Computed values

Within r2SCAN, trigonal ZrSi3C4 in P3m1, trigonal is found to have a hole mass (harmonic mean over directions) of 0.259 m_e. trigonal ordered Cd0.5Zn0.5Se0.5Te0.5 in P3m1, trigonal (-4.5% [1-100] uniaxial strain) was studied in Stillinger-Weber (force field), where its energy relative to the unstrained cell equals 12.62 meV/atom and its uniaxial stress, positive in tension equals -3.272 GPa. Within PBEsol, tetragonal strontium titanium ruthenium oxide Sr2TiRuO6 in I4/m, tetragonal is found to have a density of states within about 0.2 eV of the Fermi level of 0.324 states/eV per atom, a spin polarisation near the Fermi level of -44.23 % and a largest spin moment on one atom of 1.205 μB. Within PET-OMat-S (machine-learned potential), Ti2TaMoRu4 in P4/mmm is found to have a lowest optical phonon at the zone centre (negative if imaginary) of 91.63 cm⁻¹. Within SevenNet-l3i5 (machine-learned potential), trigonal Al3PAs2 in P3m1, trigonal (2 GPa) is found to have a volume of 22 Å³/atom. CoMnO3 in R-3 (+0.8% biaxial strain in the (0001) plane) was studied in LDA (remark: not the ground state), where its density of states within about 0.2 eV of the Fermi level equals 0.688 states/eV per atom, its spin polarisation near the Fermi level equals -84.93 % and its largest spin moment on one atom equals 2.925 μB. Within LDA (VWN), β-Pt2Si (+3.6% [0001] uniaxial strain) is found to have a density of states within about 0.2 eV of the Fermi level of 0.219 states/eV per atom. orthorhombic NiAl3 intermetallic in Imm2, orthorhombic (same cell size and shape as TiAl3) was studied in PBE, where its mean distance to the nearest neighbour equals 2.547 Å and its mean distance from the Ni site to its 12 nearest neighbours equals 2.803 Å. monoclinic cobalt palladium germanide CoPdGe2 in P2_1, monoclinic (-1% (001) biaxial strain) was studied in PBEsol, where its longest distance from Pd to its first shell of neighbours equals 3.020 Å and its strain normal to the (001) plane equals 2.132 %. Within SevenNet-0 (machine-learned potential), tetragonal lead hafnium niobium oxide Pb2HfNbO6 in I4mm, tetragonal is found to have a lowest optical phonon at the zone centre (negative if imaginary) of -34.90 cm⁻¹. monoclinic ruthenium cobalt nickel silicide RuCo2NiSi8 in C2/m, monoclinic (3 GPa) was studied in PBE, where its density of states within about 0.4 eV of the Fermi level equals 0.359 states/eV per atom. Within PBE, Tb2CoS4 in Fd-3m is found to have a lattice constant a of 10.96 Å.